{"formula": "an O vacancy near the interface of SiO2 on Si3N4 (model 2)", "case": "2.2 Å into the amorphous SiO2 from interface 1, at a site bonded to 2 Si", "xc": "TASK", "remark": "one site in one model; the same calculation in HSE06 missed its lab check", "transition level above valence band of amorphous Si3N4 (0/-1) [eV]": 4.01}
{"formula": "the gas-phase protolysis SiHCl(OCH3)2 + CH3OH → SiH(OCH3)3 + HCl", "xc": "ωB97X-D3(BJ)", "Si-Cl distance (reacting bond in the first reactant) [Å]": 2.06, "Si-Cl Mayer bond order (reacting bond in the first reactant)": 1.12, "Hirshfeld charge on the Si in the first reactant [e]": 0.46, "H-O distance (reacting bond in the second reactant) [Å]": 0.96, "H-O Mayer bond order (reacting bond in the second reactant)": 0.98}
{"formula": "amorphous InGaZnO4 of low density (4.75 g/cm³)", "case": "metal with a share of the trapped electrons at interstitial H (charge -1; with two electrons trapped on metals)", "xc": "LAK ΔSCF on r2SCAN geometries", "remark": "not checked against measurements; a learned potential made the glass; without the cell's charged background, about 0.2 eV higher per unit of positive charge; some sites may ionize in a larger cell; some sites include a lasting rearrangement of the glass; most sites are probably less stable than at charge +1", "core-level In 3d binding-energy shift (relative to its element's mean in the defect-free film, mean over 33 sites where that is In) [eV]": -0.54, "core-level In 3d binding-energy shift (relative to its element's mean in the defect-free film, lowest of 33 sites where that is In) [eV]": -1.47, "core-level In 3d binding-energy shift (relative to its element's mean in the defect-free film, highest of 33 sites where that is In) [eV]": 0.08, "core-level In 3d binding-energy shift (relative to its element's mean in the defect-free film, mean over the 18 sites where it's bonded to 3 O) [eV]": -0.52}
{"formula": "Si2CN4 (silicon carbodiimide nitride)", "sg": "No. 41", "case": "Ir_C defect", "xc": "r2SCAN with HSE06 band edges", "remark": "spin-orbit coupling matters here, and is left out; less sure for a partly filled d or f shell; a charge may not be stable; the carriers may be the host's own; the host's gap may be too narrow", "transition level above valence band (+2/+1) [eV]": 0.10, "transition level below conduction band (+2/+1) [eV]": 5.67}
{"formula": "B3 aluminum arsenide", "case": "He_i defect, in the lowest form on its migration path", "xc": "DFT (PBEsol)", "remark": "not checked against measurements", "relaxation volume (charge 0) [Å³]": 3.7}
{"formula": "β-Si3N4(0001) with Cl and NH coverages of 6.0 and 6.0 nm⁻²", "case": "etch step (*N)SiCl3 + Cl2(g) → *NCl + SiCl4(g) (Cl2 breaking the last Si-N back bond; once the site has reacted with 2 HCl), 1.50 nm² cell", "xc": "rev-vdW-DF2//r2SCAN+rVV10", "remark": "r2SCAN+rVV10 missed its lab check on barriers; a lower path may exist; includes the strain of a crowded layer", "activation barrier (from the adsorbed state) [eV]": 1.78, "transition-state energy (relative to the separated reactants) [eV]": 1.55, "reverse barrier (from the adsorbed products) [eV]": 2.64, "overall barrier (largest rise from any state to a later one, desorption included) [eV]": 1.78}
{"formula": "adsorbate-free Mo(110)", "case": "band of the up-and-down vibration of H bonded to three Mo (mixed with the in-plane vibration of H bonded to three Mo; the higher in wavenumber of 2 such; one mode per cell) at the reacting site before the step SiH2* → SiH* + H* (earlier: SiH4 dissociates at its bond to H, then the fragment gives H to the face), 1.1 nm² cell", "xc": "DFT (PBEsol)", "remark": "not checked against measurements", "infrared intensity (per cell, field normal to the surface) [km/mol]": 0.2}
{"formula": "Σ9 (221)/[1-10] symmetric tilt grain boundary in face-centred cubic Cu", "case": "pulled along its normal at 0 K with the lateral lattice held, 40-site bicrystal 2.5 Å across at its narrowest with boundaries 12 Å apart, 450 eV cutoff, strain counted from the clean bicrystal's length, tension positive", "xc": "DFT (PBEsol)", "normal stress (at 13.5% strain) [GPa]": 13.1, "normal stress (at 15% strain) [GPa]": 14.0, "normal stress (at 18% strain) [GPa]": 16.0}
{"formula": "Ru(0001), with a quarter layer of O in hcp hollows (2×2)", "case": "C atom (bonded to H, 2 C and Hf; one of 10 alike) of intact adsorbed HfCp2Me2, coverage 0.99 per nm²", "xc": "r2SCAN ΔSCF on r2SCAN+rVV10 geometries", "remark": "not checked against measurements; at best metastable, as a reacted form is lower; the hole is probably overscreened in this small cell", "core-level C 1s binding-energy shift (relative to C bonded to H, 2 C and Hf in gaseous HfCp2Me2, after adding the adsorbate-free surface's work function) [eV]": 0.38}
{"formula": "gas-phase ligand exchange between TiF4 and GeH4 to form TiHF3 and GeH3F", "xc": "transition-state theory with Eckart tunneling on r2SCAN-D4//ωB97X-D3(BJ)", "remark": "not checked against measurements", "log10 of the rate constant in cm³ molecule⁻¹ s⁻¹ (100 °C, high-pressure limit)": -31.5, "log10 of the rate constant in cm³ molecule⁻¹ s⁻¹ (200 °C, high-pressure limit)": -27.4, "log10 of the rate constant in cm³ molecule⁻¹ s⁻¹ (300 °C, high-pressure limit)": -24.7, "log10 of the rate constant in cm³ molecule⁻¹ s⁻¹ (400 °C, high-pressure limit)": -22.8}
{"formula": "beta-gallium oxide", "sg": "No. 12", "case": "Ti_Ga–V_O pair, on the Ga site with 6 O neighbours at a mean 2.00 Å and the O site with 3 Ga neighbours at a mean 1.87 Å, net spin 1 μB at charge +2 and 0 μB at charge +1, in a metastable form at charge +2", "xc": "r2SCAN meta-GGA", "remark": "one charge is never the lowest (negative U); the pair isn't bound at some charges; such values missed their lab check", "emission width at 0 K (electron capture at charge +2) [eV]": 0.51}
{"formula": "theta-alumina", "sg": "No. 12", "case": "F_O–H_i pair, charge -1, spin 1/2, on the O site with 3 Al at a mean 1.83 Å, about C1 symmetry, nucleus: F with 3 Al at 1.88 to 2.02 Å and 1 H at 2.05 Å, part of the defect, 1.93 Å from the atom with the most spin", "xc": "r2SCAN on HSE06 geometries", "remark": "this charge is never the stable one", "net spin on the atom (in its Voronoi cell) [electrons]": 0.063}
{"formula": "(101) surface of α-cristobalite SiO2 with 4.9 Q³ silanols/nm²", "case": "band of the O-H stretch of hydrogen-bonded OH bonded to Si (one mode per cell) at the reacting site before the step O-HfCl3* + iPrOH → O-HfCl2(OiPr)* + HCl (earlier: HfCl4 binds at O-H and loses Cl as HCl), 1.6 nm² cell", "xc": "DFT (PBEsol)", "remark": "not checked against measurements", "infrared intensity (per cell, field normal to the surface) [km/mol]": 140}
{"formula": "TiO2", "sg": "I41/amd", "case": "(001) surface, anatase structure, 19.2 Å slab, relaxed in the 1×1 cell, cut between atomic planes 1.58 Å apart, with O outermost on both sides, for the Ti atom 0.56 Å below the outermost atom", "xc": "r2SCAN meta-GGA", "outward displacement from the bulk site [Å]": -0.06, "lateral displacement from the bulk site [Å]": 0.05, "Bader charge [e]": 2.28, "shortest Ti-O distance [Å]": 1.737}
{"formula": "the gas-phase ligand exchange Ni(CH2CHCH2)2 + SiCl(CH3)3 → Ni(CH2CHCH2)Cl + Si(CH2CHCH2)(CH3)3", "xc": "ωB97X-D3(BJ)", "Ni-C distance (reacting bond in the first reactant) [Å]": 1.97, "Ni-C Mayer bond order (reacting bond in the first reactant)": 1.75, "Hirshfeld charge on the Ni in the first reactant [e]": 0.10, "Si-Cl distance (reacting bond in the second reactant) [Å]": 2.08, "Si-Cl Mayer bond order (reacting bond in the second reactant)": 1.09, "Hirshfeld charge on the Si in the second reactant [e]": 0.39}
{"formula": "monoclinic HfO2(-111), initially bare, with O replaced by S at 6.9 per nm²", "case": "recoil ejection of HfS from the surface, kick along the outward normal to the group HfS as a whole with ligands that it shared with its neighbours, which has 4 Hf-S and 1 S-Hf bonds to the surface and whose Hf lies 1.21 Å below the highest atom, 1.31 nm² cell at 0 K", "xc": "r2SCAN meta-GGA", "remark": "on a coarse k-mesh that may miss the band edges", "theoretical band gap of the slab (before the kick) [eV]": 3.04}
{"formula": "ordered Hf0.5Zr0.5O2", "sg": "No. 7", "case": "W_Hf defect, polar orthorhombic phase, Hf and Zr in alternate (001) planes, charge +1, spin 1/2, about C1 symmetry, nucleus: O with 1 W at 2.06 Å, 2 Zr at 2.17 to 2.32 Å and 1 Hf at 2.28 Å, 2.06 Å from the atom with the most spin", "xc": "PBEsol on HSE06 geometries", "isotropic ¹⁷O hyperfine coupling a [MHz]": 1.46, "axial ¹⁷O hyperfine coupling b (A∥ = a + 2b) [MHz]": -4.56, "quadrupole coupling eQVzz/h of ¹⁷O [MHz]": -1.90, "net spin on the atom (in its Voronoi cell) [electrons]": 0.042}
{"formula": "zinc blende GaN with Ca on 8.33% of the cation sites and Sn on 8.33% of the cation sites", "case": "stress-free, one quasi-random Ga40Ca4Sn4N48 cell", "xc": "HSE06 on r2SCAN+rVV10 geometries", "remark": "not checked against measurements", "energy relative to the wurtzite phase [meV per formula unit]": 18.9}
{"formula": "isolated Se atom on unsupported graphene with a DV defect", "case": "at the transition state for passing through", "xc": "r2SCAN+rVV10", "remark": "bonds of the sheet break open", "harmonic wavenumber of the guest with the sheet held still (highest mode) [cm-1]": 376, "harmonic wavenumber of the guest with the sheet held still (2nd highest mode) [cm-1]": 341}
{"formula": "tetragonal (P42/nmc) ZrO2 with Eu on 6.25% of the cation sites and compensating vacancies on 1.56% of the O sites", "case": "stress-free, one quasi-random Zr30Eu2O63 cell", "xc": "r2SCAN+rVV10", "remark": "not checked against measurements", "Hill bulk modulus [GPa]": 193, "Hill shear modulus [GPa]": 76}
{"formula": "O adsorbed at 0.8 per nm² on Ge(100)-(2×1) with one H terminating each dimer atom", "case": "1.28 nm² cell", "xc": "r2SCAN+rVV10", "mean Bader charge (added O bonded to 1 Ge and 1 H) [e]": -1.19, "mean O-Ge bond length (added O bonded to 1 Ge and 1 H) [Å]": 1.799, "mean O-H bond length (added O bonded to 1 Ge and 1 H) [Å]": 0.963}
{"formula": "pristine AlN (10-10) facet", "case": "surface N atom (bonded to 4 Al; 0.1 Å below the adsorbate-free surface's top heavy atom) beside reacted F2 (split into 2 × F (on Al)), coverage 1.08 per nm²", "xc": "r2SCAN on r2SCAN+rVV10 geometries", "remark": "other products may be lower", "Bader charge of N (ground state) [e]": -2.39, "Bader charge of N (with the core hole, counting its charge) [e]": -1.75}
{"formula": "cleavage of a bond to I in SiIN(C(CH3)(NCH3))(CH3)* forming SiN(C(CH3)(NCH3))(CH3)* and I* on CoSi2(110) terminated by a mixed Co/Si layer", "xc": "r2SCAN+rVV10//rev-vdW-DF2", "remark": "not checked against measurements", "reaction energy (each species adsorbed separately) [eV]": -0.91}
{"formula": "O-vacancy defect near the interface between Al2O3 and Al0.25Ga0.75N(0001)", "case": "4.8 Å into the amorphous Al2O3 from interface 1, the Ga face, (0001), of Al0.25Ga0.75N against Al2O3, total charge 0, reaction: the O vacancy + H2 → 2 H on its cations", "xc": "r2SCAN meta-GGA", "remark": "one path at one site in one model; the products have a lower arrangement; only H's modes are counted; not checked against measurements", "zero-point correction to the forward barrier (with hydrogen) [eV]": -0.125, "zero-point correction to the forward barrier (with deuterium) [eV]": -0.088, "zero-point correction to the reverse barrier (with hydrogen) [eV]": -0.073, "zero-point correction to the reverse barrier (with deuterium) [eV]": -0.051, "zero-point correction to the reaction energy (with hydrogen) [eV]": -0.052, "zero-point correction to the reaction energy (with deuterium) [eV]": -0.037}
{"formula": "rhombohedral InGaZnO4 (R3m) with Sc substituting for 11.1% of the Zn (1.4×10²¹ dopants per cm³)", "case": "crystal with Ga and Zn in separate layers, periodic array of neutral dopants, at the undoped r2SCAN lattice, no spin-orbit coupling", "xc": "TASK on r2SCAN geometries", "remark": "not checked against measurements", "Fermi level above the conduction band edge [eV]": 1.226}
{"formula": "SiH3N(CH3)2* dissociation into SiH2N(CH3)2* and H* on Si-terminated TaSi2(10-12) with 7.9 preadsorbed Br atoms per nm²", "case": "1.53 nm² cell", "xc": "r2SCAN+rVV10//rev-vdW-DF2", "remark": "the same calculation in rev-vdW-DF2 missed its lab check on clean surfaces' barriers; the surface itself rearranges; an adsorbed state may be short-lived; it may split as it lands; the layer has a lower arrangement that the search missed; the layer rearranges into a higher form than its reference, and a lower one may exist; may include a further rebuilding of the surface", "activation barrier from the adsorbed reactant [eV]": 1.35}
{"formula": "substitutional scandium impurity on a host site 0.7 Å below the stepped (211) face of rhodium", "xc": "BEEF-vdW on rescaled rev-vdW-DF2 geometries", "remark": "the same calculation in rev-vdW-DF2 missed its lab check on pure metals", "substitution energy (Sc taken from solid Sc, Rh returned to solid Rh) [eV]": -2.72, "segregation energy (from the like site 4.5 Å deep, negative if this site is favored) [eV]": -0.75}
{"formula": "oxidative addition Mo(CO)5(g) + GeH4(g) → MoH(GeH3)(CO)5(g)", "xc": "ωB97X-D3(BJ)", "remark": "a species has a lower, rearranged form", "Hirshfeld charge on the Mo in the product [e]": 0.18}
{"formula": "Si2H6* → 2 SiH3* reaction on the mixed nickel/silicon-terminated NiSi(111) carrying 8.6 CO nm⁻²", "case": "1.16 nm² cell", "xc": "harmonic transition-state theory on RPBE//rev-vdW-DF2", "remark": "the saddle has no imaginary mode on a rigid slab; the surface itself rearranges; the layer rearranges into a higher form than its reference, and a lower one may exist; DFT didn't follow the whole path", "log10 of the reaction probability per collision from the gas (300 °C, if the layer doesn't block it)": -35.7}
{"formula": "Pb-alloyed CaTiO3 perovskite with 6 Pb on the Ca sublattice per 8 formula units", "case": "one quasi-random cell, stress-free", "xc": "DFT-LDA", "remark": "not checked against measurements; functionals give different forms of the perovskite cell", "energy relative to 0.25 perovskite CaTiO3 + 0.75 perovskite PbTiO3 [meV per formula unit]": 76.9}
{"formula": "interstitial O near the interfaces of ZrO2 over SiO2 on Si(001)", "case": "0.9 Å into the amorphous SiO2 from interface 1, the upper (001) face of Si against SiO2, bonded to 2 Si at charge +1, bonded to 2 Si at charge -2", "xc": "HSE06 hybrid DFT", "remark": "one site in one model; its rebonding leaves an atom further out short of a bond; the defect moves or rebonds away from this site", "net spin moment (charge state +1) [μB]": 1, "length of the O atom's shortest bond, to Si (charge state +1) [Å]": 1.626, "intrinsic atomic orbital (IAO) charge of the O atom (charge state +1) [e]": -0.91, "largest Hirshfeld spin of one atom, on Si (charge state +1) [μB]": 0.33}
{"formula": "zincblende gallium phosphide", "sg": "No. 216", "case": "O_P–Zn_Ga pair, charge -1, spin 1/2, about Cs symmetry, nucleus: Ga with 4 P at 2.35 to 2.37 Å, 3.92 Å from the atom with the most spin, mean of 2 alike", "xc": "PBEsol on HSE06 geometries", "remark": "this charge is never the stable one; the isotropic part lacks core polarization", "isotropic ⁶⁹Ga hyperfine coupling a [MHz]": 143, "axial ⁶⁹Ga hyperfine coupling b (A∥ = a + 2b) [MHz]": 4.74}